First-principles data

We ran r2SCAN+D3(BJ) on HfZr2VTe8 (P2/m) and found that its formation energy is -0.87 eV/atom.
When Ti₈Pt (I4/mmm) is calculated with DFT-PBEsol, the formation energy is -0.20 eV/atom.
When C₁₀H₆Br₂CuI₄N₂ (P-1) is calculated with HSE06+D3(BJ) (remark: doubtful: it includes the strain energy of another functional's geometry), the formation energy is -0.04 eV/atom.
We ran SCAN on HgAlGaSe₂Te₂ (C2) (remark: doubtful: it includes the strain energy of another functional's geometry) and found that its formation energy is -0.51 eV/atom.
We ran DFT-r2SCAN on Hf2ZrTiO8 (C2/m) and found that its formation energy is -3.71 eV/atom.
We ran MACE-MPA-0 (machine-learned potential) on HfNbSnS₆ (P-31c) (remark: doubtful: it includes the strain energy of another functional's geometry) and found that its formation energy is -0.93 eV/atom.
We ran DFT-HSE06 on UIr₂Si₂ (P4/nmm) (remark: not the ground state; doubtful: it includes the strain energy of another functional's geometry) and found that its formation energy is -1.17 eV/atom.
We ran DFT-PBEsol on Au₂AgCu₂Sn₂ (C2/m) and found that its formation energy is -0.02 eV/atom.